Calculated properties

crystal; system; method; remark; result
Rh self-diffusion along the coincidence interface of Rh(111) with Ta-terminated WC-type TaN(0001); periodic interface cell with 16:13 surface cells, 13.9° between the lattices, TaN strain 1.5% × 1.5%; RPBE; "the same calculation in r2SCAN missed its lab check; an idealized interface"; "energy required to form a Rh vacancy 1.26 eV; Rh self-interstitial formation energy 4.30 eV"
gas-phase reaction GaEt3(NH3) → GaEt3 + NH3; -; r2SCAN-D4//PBE0-D3(BJ); this method missed its lab check; DH_298 (bond dissociation enthalpy) 68.9 kJ/mol
an O vacancy near the interface of amorphous HfO2 on amorphous InGaZn4O7; 2.7 Å into the amorphous InGaZn4O7 from interface 1, at a site bonded to 1 Ga + 3 Zn; HISS; "one site in one model; shallow levels aren't counted; includes a wider rearrangement of the stack; a lower structure may be missing"; Fermi-level-independent charge state in the band gap of amorphous InGaZn4O7 2 e
gas-phase EI fragmentation pathway SnBr3I + e⁻ → SnBr3 + I⁺ + 2e⁻; -; CCSD(T)//ωB97X-D3(BJ); not checked against measurements; thermodynamic threshold (T = 0 K) 12.61 eV
gas-phase reaction cyclo[CHCHCHCHCHCHCHCH] → cyclo[CCHCHCCHCHCHCH] + H2; -; rev-vdW-DF2//PBE0-D3(BJ); not checked against measurements; ΔH_298K of reaction 249.4 kJ/mol
hydroxylated α-Al2O3(0001), with 15.3 bridging OH per nm²; band of the O-H stretch of hydrogen-bonded OH bonded to two Al (one mode per cell) at the reacting site after the step O-H* + SiMe2(NMe2)2 → O-SiMe2(NMe2)* + HNMe2, 1.4 nm² cell; rev-vdW-DF2; "not checked against measurements; the product may have lower forms"; IR intensity per cell with the field normal to the surface 480 km/mol
CCCCC on the Al/Sc-terminated (111) surface of Al3Sc; -; r2SCAN+rVV10//rev-vdW-DF2; the same calculation in rev-vdW-DF2 missed its lab check; formation energy referenced to gas-phase CH4 and H2 9.32 eV
a-In–Ga–Zn–O with cation ratio In:Ga:Zn = 2:1:1; "O atom (bonded to 2 In and 1 Ga; 2.69 Å from the defect) at an O vacancy holding two H (charge +2; as one H on metal and a hydroxyl; the missing O was bonded to 2 In and 2 Zn; nearest metals Zn at 1.9 Å, In at 2.2 Å, In at 2.2 Å, Zn at 2.6 Å and Zn at 3.5 Å)"; r2SCAN; "not checked against measurements; a learned potential made the glass; without the cell's charged background, about 0.2 eV higher per unit of positive charge; with the core hole its sign may differ"; "O 1s binding energy shift without final-state effects, relative to the O average in the defect-free film 0.03 eV; initial-state chemical shift of the O 1s XPS binding energy from the same atom's defect-free value 0.25 eV"
SiMe3F adsorbed on bare Mo(110); coverage 0.89 per nm², intact; r2SCAN+rVV10; at best metastable, as a reacted form is lower in r2SCAN+rVV10; "shortest bond from adsorbate F to surface Mo 2.33 Å; largest Δr(Si–F) upon adsorption 0.044 Å"
m-ZrO2 (111) slab in vacuum (P21/c, 2 cation layers); each face losing 4 O per 49 Å² and gaining 2 F for every O lost; HSE06 on r2SCAN+rVV10 geometries; "this method missed its lab check; the k-mesh can miss a band edge"; ionisation energy from the bulk band edge (mean of both faces) 10.89 eV
polar orthorhombic (Pca21) Hf0.5Zr0.5O2 with Ta on 3.12% of the cation sites and N on 1.56% of the anion sites; mechanically free, single Zr16Hf15TaO63N SQS, monodomain, long axis as 1, polarization as 3, sign of P taken from the fluorite reference; r2SCAN; not checked against measurements; "elastic stiffness constant C44 91 GPa; elastic stiffness constant C55 88 GPa; elastic stiffness constant C66 128 GPa"
an N vacancy near the interface of Si3N4 on the polar faces of Al0.25Ga0.75N; 1.4 Å into the amorphous Si3N4 from interface 2, the N face, (000-1), of Al0.25Ga0.75N against Si3N4, at a site bonded to 3 Si, Fermi level at the VBM of Al0.25Ga0.75N, against N2 molecules; r2SCAN; "one site in one model; not converged with the cell's size; not checked against measurements"; E^f (q = -1) 5.26 eV
α-cristobalite SiO2(101) with OSiMe3 and OH coverages of 2.4 and 2.4 nm⁻²; F atom (bonded to Si of the surface) of reacted NF3 (split into CH3F2N (with CH3 from the slab, with no bond to the surface) and F (on Si)), adsorption density 0.61 nm⁻²; r2SCAN ΔSCF on r2SCAN+rVV10 geometries; "its lab check passed, but had no case like this; one of several forms of this termination; other products may be lower"; F 1s core-electron binding energy (CEBE) from the adsorbate-free substrate's vacuum level on a scale anchored to one measured line 691.01 eV
gaseous SiCl(NH2)2; name: diamidochlorosilicon; B2GP-PLYP-D3(BJ)//ωB97X-D3(BJ); not checked against measurements; "vertical ionization energy 7.77 eV; adiabatic ionization energy 6.14 eV; vertical EA 0.60 eV; electron affinity (adiabatic) 1.48 eV; vertical detachment energy of the anion 2.73 eV"
TiNCl* dissociation into TiCl* and N* on the N/Ti-terminated TiN(100) surface; -; harmonic transition-state theory on optB88-vdW//rev-vdW-DF2; the same calculation in rev-vdW-DF2 missed its lab check on barriers; "log₁₀ of the forward rate constant kf (s⁻¹) at 200 °C -23.2; log₁₀ of the forward rate constant kf (s⁻¹) at 300 °C -17.0; log₁₀ of the forward rate constant kf (s⁻¹) at 400 °C -12.5; log10 of the backward rate constant in site⁻¹ s⁻¹ at 300 °C and unit coverages 9.7"
one nickel atom on an unsupported GaSe monolayer with one selenium vacancy on the upper side; at the site where it settles coming from above; r2SCAN+rVV10; this method missed its lab check; z (mid-plane of the sheet = 0) 2.45 Å